Calculated properties

Within a fit to the RPA's screening (on r2SCAN's bands), Be5SeS4 (I-4m2) is found to have a screening parameter of 1.31 Å⁻¹.